Computed values

Formula & Case & Theory & Remark & Initial-state Zn 1s core-level binding energy shift relative to the Zn average in the defect-free film [eV] & Zn 1s binding energy shift in the initial-state approximation, relative to the same atom without the defect [eV] \\
\hline
amorphous gallium-zinc oxide (1:2 Ga:Zn) & Zn atom (bonded to 4 O; 2.45 Å from the defect) at interstitial H (charge -1; as a hydroxyl; nearest metals Zn at 2.4 Å, Zn at 2.4 Å, Zn at 2.4 Å, Zn at 2.7 Å and Ga at 2.9 Å) & r2SCAN meta-GGA & not checked against measurements; a learned potential made the glass; it may ionize in a larger cell; metals trap two of the electrons, and in HSE06 such forms are almost never as stable as charge +1; includes a lasting rearrangement of the glass; without the cell's charged background, about 0.2 eV higher per unit of positive charge; with the core hole its sign may differ & 0.00 & 0.03 \\